Simulation summary

When the elementary step Ti(NH2)I4* → Ti(NH2)I3* + I* at the N/Ti-terminated (100) surface of TiN is calculated with rev-vdW-DF2 (remark: this method puts whole depositions too far uphill), the energy of reaction with all species adsorbed separately is -1.08 eV.

We ran rev-vdW-DF2 on r²SCAN+rVV10 geometries on the reaction Si-N + H2O → Si-OH + H-N of one molecule with one Si-N bond in non-crystalline SiBCN with 8 atom % H (represented by Si28B24N54C8H10) (site-averaged over 3 representative bonds) (remark: the same calculation in r2SCAN+rVV10 missed its lab check on reaction energies; the glass is a bond-switching model; this glass's gap and easiest reactions may be those of defects; many such bonds gave no path; at some sites the attacked bond doesn't fully break) and found that its ΔrE relative to the infinitely separated molecule and glass, negative if exoergic is 0.79 eV.

When the Cl-transfer step from adsorbed RhCl(CO) to the Rh(111) surface, RhCl(CO)* → Rh(CO)* + Cl* is calculated with r²SCAN+rVV10//rev-vdW-DF2 (remark: this method puts whole depositions too far uphill; the slab's lower magnetic state isn't used), the energy of reaction with all species adsorbed separately is 0.30 eV.

We ran HSE06-D3(BJ)//r²SCAN+rVV10 on the reaction H* + H* → H2(g) (recombinative desorption) at the two atoms of one dimer (Si-H and Si-H) on otherwise clean Si(001)-2×1, with one Sn atom just under the site (2.36 nm² cell) (remark: not checked against measurements) and found that its reaction energy including product desorption is 2.01 eV, its reaction energy ΔE before by-product desorption, products adsorbed is 1.92 eV and its desorption energy E_des (gaseous product) is 0.09 eV.

We ran rev-vdW-DF2 on bond scission in CH2CC* to give CH2C* and a carbon adatom on the Ru/Si-terminated (110) facet of RuSi in its CsCl-type phase (remark: not checked against measurements) and found that its energy of reaction with all species adsorbed separately is 0.08 eV.

We ran rev-vdW-DF2 on CHCO* → CH* + CO* on Ir(111) (remark: not checked against measurements) and found that its energy of reaction with all species adsorbed separately is -1.31 eV.

We ran r²SCAN+rVV10//rev-vdW-DF2 on the conversion of H2O* + O* into 2 OH* on the Mo(110) slab (remark: not checked against measurements) and found that its energy of reaction with all species adsorbed separately is -0.41 eV.

We ran optB88-vdW//r²SCAN+rVV10 on the reaction Si-H* + TiI4 → Si-I* + TiHI3 on Si(100)-(2×1), with one H on each dimer atom (1.18 nm² cell) (remark: not checked against measurements) and found that its reaction energy to the adsorbed products, relative to the separated reactants is 0.12 eV, its ΔE_rxn (separated reactants → separated products) is 0.87 eV and its desorption energy E_des of the gas-phase product is 0.75 eV.